Calculated properties

| Formula | Space group | Case | Functional | Electronic density of states near the Fermi level (within about 0.4 eV) [states/eV per atom] |
|---|---|---|---|---|
| Ir3Rh intermetallic | No. 123 | Ni_Ir (next to 12 Ir), on 1 of 24 sublattice sites | GGA-PBEsol | 1.061 |